DFT results

dried a-SiO$_{2}$ slab with a free OH coverage of 1.4 nm⁻² and strained Si exposed at the surface, Si atom (in C6H15O3Si; bonded to 3 O, and to O of the surface) of reacted Si(OEt)4 (split into C6H15O3Si (on O) and C2H5O (on Si)), coverage 0.69 × 10¹⁴ cm⁻² by r²SCAN ΔSCF on r²SCAN+rVV10 geometries (remark: not checked against measurements; one small patch, and a learned potential made the glass; the surface is metastable, as it has a lower form; other products may be lower) -> core-level Si 2p3/2 binding-energy shift (relative to Si bonded to 4 O in gaseous Si(OEt)4) 0.74 eV, initial-state part of the Si 2p3/2 shift (relative to Si bonded to 4 O in gaseous Si(OEt)4) 1.40 eV, final-state (screening) part of the Si 2p3/2 shift (relative to Si bonded to 4 O in gaseous Si(OEt)4) -0.66 eV
Si(100)-(2×1) slab with one OH at the same end of every dimer in a row and one H at the opposite end, Si atom (in SiH3; bonded to 3 H, and to O of the surface) of reacted Si2H6 (split into SiH3 (on Si) and H4OSi (with OH from the slab, with no bond to the surface)), coverage 0.85 × 10¹⁴ cm⁻² by r²SCAN ΔSCF on r²SCAN+rVV10 geometries (remark: not checked against measurements; other products may be lower) -> Si 2p3/2 XPS chemical shift referenced to the Si atom bonded to Si and 3 H in the free Si$_{2}$H$_{6}$ molecule -0.78 eV, initial-state Si 2p3/2 CLS vs. Si with 3 H and one Si as nearest neighbors in Si$_{2}$H$_{6}$ vapor 0.11 eV, Si 2p3/2 BE shift due to final-state effects (ref. Si bound to 3 H and Si in Si$_{2}$H$_{6}$ vapour) -0.89 eV
clean Ru(0001) surface, Si atom (bonded to H and 3 N) of intact adsorbed SiH(NMe2)3, coverage 0.99 × 10¹⁴ cm⁻² by RPBE ΔSCF on r²SCAN+rVV10 geometries (remark: not checked against measurements; at best metastable, as a reacted form is lower) -> core-level Si 2p3/2 binding-energy shift (relative to Si bonded to H and 3 N in gaseous SiH(NMe2)3, after adding the adsorbate-free surface's work function) 0.89 eV